We ran PBEsol on HSE06 geometries on a Sr substitutional on Hf neighboring a Cu interstitial in monoclinic hafnium oxide (charge +2, spin 1/2, about C1 symmetry, nucleus: Cu with 4 O at 1.81 to 1.83 Å and 2 Hf at 2.58 to 2.59 Å, part of the defect, 3.7 Å from the atom with the most spin) (remark: transition-metal guests' couplings missed their lab check) and found that its isotropic hyperfine coupling constant a_iso for ⁶³Cu is -0.92 MHz and its ⁶³Cu anisotropic hyperfine constant b (A∥ = a + 2b) is -0.40 MHz.
We ran r2SCAN on r2SCAN+rVV10 geometries on hexagonal 2H-MoS2 (P63/mmc) with S sites 1.56% occupied by N (5.8×10²⁰ dopants/cm³) (bulk layered host at its undoped r2SCAN+rVV10 lattice constants, regularly spaced neutral dopants, without spin-orbit effects) (remark: not checked against measurements) and found that its shift with doping of the lowest-lying state of the split conduction band minimum (CBM) is 0.026 eV, its Bloch spectral weight of the lowest-lying level of the split CB edge is 71 %, its energy shift on doping of the second-lowest component of the split conduction band minimum is 0.096 eV and its spectral weight of the second-lowest sublevel of the split CBM is 24 %.
When an O atom (bonded to 3 Ga and 1 Zn; 3.56 Å from the defect) at an O vacancy holding two H (charge +2; as one H on metal and a hydroxyl; the missing O was bonded to 3 Ga and 1 Zn; nearest metals Ga at 1.8 Å, Ga at 2.0 Å, Ga at 2.4 Å, Zn at 2.7 Å and Ga at 3.5 Å) in amorphous oxide with a metal composition of In:Ga:Zn = 1:4:1 is calculated with LAK on r2SCAN geometries (remark: such values missed their lab check; a learned potential made the glass), the ¹⁷O QCC (C_Q) is -2.41 MHz.
When an O atom (bonded to H and C, and to Ti of the surface; donating an H bond to Cl) of intact adsorbed MeOH on chlorinated rutile TiO2(110), with 2.6 terminal Cl and 2.6 bridging Cl per nm² (coverage 0.87 per nm²) is calculated with r2SCAN on r2SCAN+rVV10 geometries, the ground-state QTAIM charge of O is -1.22 e, the O Bader charge (core-hole state, incl. hole charge) is -0.77 e and the adsorbate Bader electron gain in the core-hole state (overstates charge transfer) is 0.24.
When a C substitutional on O in HZO (#7) (before capture: O site, 2 Hf + 2 Zr at d̄ = 2.19 Å, after capturing an electron: O site, 2 Hf + 2 Zr at d̄ = 2.19 Å, M = 0 μB (q = +4), 1 μB (q = +3), metastable at q = +3) is calculated with HISS (remark: it has rearranged away from the named sites), the generalized coordinate change ΔQ, charge states +4/+3 is 4.52 amu^½ Å and the ΔR_max between charge states +4 and +3 is 0.30 angstrom.
We ran CCSD(T)//ωB97X-D3(BJ) on gaseous Pd(CO)3 (name: tricarbonylpalladium) (remark: not checked against measurements) and found that its vertical ionization potential is 9.09 eV, its adiabatic IP is 8.27 eV, its vertical EA is 0.57 eV, its AEA is 0.76 eV and its vertical photodetachment energy of the anion is 0.83 eV.
We ran HSE06+D3(BJ) on an O vacancy with added N near the interface of amorphous Al2O3 on SnO(001) (1.1 Å into the amorphous Al2O3 from interface 1) (remark: one site in one model; shallow levels aren't counted) and found that its stable charge state across the SnO band gap is -1 e.
When CH2C(CH)CH2* dissociation to CH2C(C)CH2* + H* on the RuAl(110) surface exposing both Al and Ru is calculated with harmonic transition-state theory on r2SCAN+rVV10//rev-vdW-DF2 (remark: the same calculation in rev-vdW-DF2 missed its lab check on barriers; the slab's lower magnetic state isn't used), the log10(k_f/s⁻¹) at 200 °C is 7.2, the log10(k_f/s⁻¹) at 300 °C is 8.2, the log10(k_f/s⁻¹) at 400 °C is 9.0 and the lg(k_rev/s⁻¹) at 300 °C, site-normalised, unit coverages is 6.0.
We ran HSE06-D3(BJ)//r2SCAN+rVV10 on the etch step (*Si)2SiI2 + I2(g) → (*Si)SiI3 + *SiI (I2 breaking the Si-Si back bond; once the site has reacted with 1 HI) on Si(111), with one H on each top Si atom (1.15 nm² cell) (remark: its k-points omit Γ, so the gap may be too wide) and found that its calculated pre-reaction bandgap of the thin slab with surface states is 1.89 eV, its HOMO level of the slab before the etch step (E_vac = 0) is -5.62 eV and its position of the slab's lowest empty level prior to reaction, with the vacuum level set to zero is -3.73 eV.
We ran r2SCAN+rVV10 on the etch step (*Si)SiF3 + *Ge-F → *Si-*Ge + SiF4(g), where the two that stay were already bonded before the step (SiF4 leaving, with a neighbour's F; once the site has reacted with 2 F2) on Si0.5Ge0.5(100)(2×1) with two F per dimer (one on each atom) (cleaving the 2.33 Å bond of the Si initially bound to F (1.56, 1.58, 1.60 Å) and a second Si (2.33 Å), 1.22 nm² slab cell) (remark: one random arrangement of the alloy) and found that its zero point correction to the reaction barrier is -0.02 eV.
When the band of the O-H stretch of hydrogen-bonded OH bonded to Si (one mode per cell) at the reacting site before the step O-Hf(OMe)3* → O-HfH(OMe)2* + H2C=O (earlier: Hf(OMe)4 monomer binds at O-H and loses OMe as MeOH) on α-cristobalite SiO2(101) surface with 4.9 single silanol groups per nm² (cell covering 1.6 square nanometres) is calculated with DFT (PBEsol) (remark: not checked against measurements), the infrared band strength per cell for out-of-plane polarisation is 270 km/mol.
We ran r2SCAN+rVV10 on hexafluorobutadiene adsorbed on 4H-SiC(0001), with one H on each top Si atom (adsorbed without dissociation, 1.02/nm²) and found that its Bader net charge on the adsorbed molecule or its fragments is -0.04 e and its VL shift upon adsorption is -0.05 eV.